Simulation summary

We ran PET-OMat-S (machine-learned potential) on a neutral Si self-interstitial in hexagonal WSiC2 (space group P6_3mc, No. 186) (32-site supercell, all Δμ = 0 relative to the elemental phases) and found that its energy of formation is 1.22 eV.